{"compound": "Pt2Sn3", "space_group": "P63/mmc, #194", "method": "DFT (PBEsol)", "electronic density of states near the Fermi level (within about 0.2 eV) [states/eV per atom]": 0.326}
{"compound": "PdNiGe2 (100) surface", "space_group": "Pmn21, #31", "system": "7.0-Å-thick slab", "method": "DFT (PBE)", "electronic density of states near the Fermi level (within about 0.2 eV) [states/eV per atom]": 0.461}
{"compound": "Zr3N2 (0001) surface", "space_group": "R-3c, #167", "system": "7.9-Å-thick slab", "method": "DFT-LDA", "remark": "doubtful", "electronic density of states near the Fermi level (within about 0.2 eV) [states/eV per atom]": 0.601}
{"compound": "orthorhombic PtSi (001) surface", "system": "9.0-Å-thick slab", "method": "DFT (PBEsol)", "electronic density of states near the Fermi level (within about 0.2 eV) [states/eV per atom]": 0.405}